First-principles data

At the GGA-PBEsol level, Cd substituting for Ga in InGaS2 [I4/mcm] (1 in 8) shows a near-Fermi-level density of states (DOS, window half-width ≈ 0.4 eV) of 0.189 states/eV per atom.
According to HSE, a (010)-oriented surface of YScTe₃ [P2₁/m] (4.2 Å slab) has an ionisation energy of 6.08 eV.
At the HSE level, TiIr [P4/mmm] shows a near-Fermi-level density of states (DOS, window half-width ≈ 0.4 eV) of 0.615 states/eV per atom.
According to SG4, HfTi₂AlN [Cmcm] (remark: doubtful: it includes the strain energy of another functional's geometry) has a formation energy per atom of -1.05 eV atom⁻¹.
At the r²SCAN level, substitutional Re on the W site (ReW) in Ta₃W₂ [I4/mmm] (1 in every 10 substituted) shows a near-Fermi-level density of states (DOS, window half-width ≈ 0.4 eV) of 0.840 states/eV per atom.
According to GGA-PBEsol, a (010)-oriented surface of YScFe₂CGe₂ [Cm] (3.9 Å slab) has a near-Fermi-level density of states (DOS, window half-width ≈ 0.2 eV) of 0.774 states/eV per atom.
At the PET-OMAD-S (machine-learned potential) level, Sc8Sn3GeSe4 [R-3m] shows a ΘD (elastic) of 290.5 K.
At the r²SCAN level, the (001) surface of Sr2SiO4 [Fddd] (12.9 Å film) shows a surface energy γ of 0.81 J/m².
At the SOGGA level, Ga substituting for Cd in Ag2CdGeS4 [Pna21] (1 in 4) (remark: doubtful: it includes the strain energy of another functional's geometry) shows an energy of substitution of 0.63 eV.
According to HISS, a (100)-oriented surface of MnBiS₂Br [C2/m] (6.2 Å slab) (remark: not the ground state) has a largest on-site spin moment of 4.614 Bohr magnetons.
At the GGA-PBEsol level, a (100)-oriented surface of SrLaNiO₄ [I4mm] (5.7 Å slab) shows a near-Fermi-level density of states (DOS, window half-width ≈ 0.2 eV) of 0.336 states/eV per atom, a spin polarization P close to the Fermi level of -40.99 % and a largest on-site spin moment of 0.870 Bohr magnetons.
According to HSE12, Si substituting for P in FrGaP [Immm] (16.7% Si) has a near-Fermi-level density of states (DOS, window half-width ≈ 0.4 eV) of 0.163 states/eV per atom.
According to r²SCAN, substitutional F on the N site (F(N)) (site 1 of 3) in Hf₆VCN₆ [I4/mmm] (8.33% F doping) has a lattice constant a of 3.140 angstrom, a c of 33.36 angstrom, an average nearest-neighbor distance at the 6-coordinate dopant site of 2.506 angstrom and a relative change in mean atomic volume of 3.518 %.
According to sX-LDA, CuO2F2 [C2/m] has a largest on-site spin moment of 0.893 Bohr magnetons.
According to GGA-PBEsol, substitutional Co on the Rh site (CoRh) in CeRh₂Si₂ [I4/mmm] (1 in every 10 substituted) has a total magnetic moment per cell of 1.813 Bohr magnetons, a largest on-site spin moment of 0.329 Bohr magnetons, a near-Fermi-level density of states (DOS, window half-width ≈ 0.4 eV) of 1.694 states/eV per atom and a spin polarization P close to the Fermi level of 23.76 %.
At the GGA-PBEsol level, Nb₃W₂Mo₃ [P-1] (remark: doubtful: it relaxed to a cell whose proportions differ from the given one's by over 8%) shows a formation energy per atom of -0.12 eV atom⁻¹.